Calculated properties

Formula & Symmetry & System & Functional & Calculated E_gap [eV] \\
\hline
ordered In0.6Al0.4As & R3m & at 4 GPa & WC & 0.38 \\